Simulation summary

tetragonal P42/nmc ZrO2 with Co substituting 3.12% of the cation sites and charge-compensating vacancies on 1.56% of the O sites, stress-free, Zr31CoO63 SQS supercell, one configuration by r2SCAN+rVV10 (remark: this method missed its lab check) -> orientationally averaged static dielectric constant, clamped cell 47.6, smallest principal static relative permittivity, strain-clamped 19.2, intermediate principal component of the static permittivity tensor (clamped) 59.9, ε_max^S (static, largest principal value) 63.8
tetragonal SrTiO3 in I4/mcm, vacancy of Ti, charge -3, spin 1/2, about C1 symmetry by PBEsol on HSE06 geometries (remark: this charge is never the stable one; some of the distortion may be the host's own) -> sum of O atomic spin populations 1.04 electrons, sum of Sr atomic spin populations 0.00 electrons, sum of Ti atomic spin populations -0.04 electrons
InP in No. 216, selenium on a phosphorus site at a coherent twin boundary (CTB) on (111), rotation-type twin, net charge +1, vs. the equivalent bulk site on whichever side of the polar fault is lower in energy by HSE06 on r2SCAN geometries (VASP) (remark: not checked against measurements; uncertain by about 0.005 eV from the potential step across the fault) -> relative energy of the site with local hexagonal stacking 1.3 Å from the fault midplane on the cation-face side -0.006 eV, site energy at 2.1 Å from the fault center toward the anion face (cubic stacking) 0.015 eV
monoclinic HfO2 in P21/c, Pd on Hf's site, net spin 0 μB at charge -2 and 1 μB at charge -3 by DFT-r2SCAN (remark: the host also self-traps holes; such values missed their lab check) -> emission bandwidth at 0 K for hole capture by a center of charge -3 0.57 eV
isolated neutral Be–Tc diatomic system, lowest-energy state found, classical scattering from the repulsive branch, as a function of c.m. collision energy by scalar-relativistic MP2 (remark: not checked against measurements) -> momentum-transport cross section for collisions at 100 eV 2.17 Å², momentum-transport cross section for collisions at 300 eV 1.19 Å², momentum-transport cross section for collisions at 1000 eV 0.533 Å², momentum-transport cross section for collisions at 3000 eV 0.220 Å²
GaN, H-H pair (H(i)–H(i)), charge 0, C3v symmetry, local vibrational mode: the 3rd highest of 3, mainly a rattling of the whole H2 molecule by DFT-r2SCAN -> harmonic wavenumber ν̃ 903 cm^-1
C in No. 227, constant hydrostatic P = −2 GPa, tension ∥ [111], other σij relaxed, σ and ε referenced to the state under P alone by DFT-r2SCAN -> [1-10] lateral strain at a longitudinal tensile strain of 1% 0.0 %, [1-10] lateral strain at a longitudinal tensile strain of 2.5% -0.1 %, [1-10] lateral strain at a longitudinal tensile strain of 5% -0.2 %, [1-10] lateral strain at a longitudinal tensile strain of 7.5% -0.3 %, [1-10] lateral strain at a longitudinal tensile strain of 10% -0.3 %, [1-10] lateral strain at a longitudinal tensile strain of 12.5% -0.5 %
brookite TiO2 supercell of 16 formula units with 1 Ti replaced by Zn and 1 O removed, lowest-energy config. found, stress σ = 0, s.g. P1 by HSE06 on r2SCAN+rVV10 geometries (remark: not checked against measurements; the brookite cell's phonons weren't tested) -> theoretical bandgap 3.99 eV